Calculated properties

alpha-bismuth triborate; r2SCAN meta-GGA; cohesive energy (Ec): 6.05 eV/atom
Zn2P2S6 (C2/m); r2SCAN meta-GGA; cohesive energy (Ec): 3.27 eV/atom
chromium(III) oxychloride (Pmmn, #59); r2SCAN meta-GGA; cohesive energy (Ec): 4.56 eV/atom
HgCdSBr (Cmmm, #65); r2SCAN meta-GGA; cohesive energy (Ec): 1.81 eV/atom
beta-silver iodide; r2SCAN meta-GGA; cohesive energy (Ec): 2.37 eV/atom; vs experimental value: AgI (phase not stated): cohesive energy = 109 kcal/mol, or 2.36 eV per atom (four-coordinate structure)
YRh2 (Fd-3m); r2SCAN meta-GGA; cohesive energy (Ec): 5.77 eV/atom
CeN (Fm-3m); r2SCAN meta-GGA; cohesive energy (Ec): 6.09 eV/atom; vs experimental value: cohesive energy = 293 kcal/mol (six-coordinate structure)
LBO (lithium triborate); r²SCAN+rVV10; cohesive energy (Ec): 6.48 eV/atom
L12 ThRh3; r2SCAN meta-GGA; cohesive energy (Ec): 6.30 eV/atom
rhombohedral potassium iodate; r²SCAN+rVV10; cohesive energy (Ec): 3.23 eV/atom
hexagonal close-packed zirconium; r2SCAN meta-GGA; cohesive energy (Ec): 5.68 eV/atom; vs experimental value: cohesive energy = 145.5 kcal/mol (α, A3, heat of sublimation at 298 K)
D03 Fe3Ga; r²SCAN+rVV10; cohesive energy (Ec): 4.52 eV/atom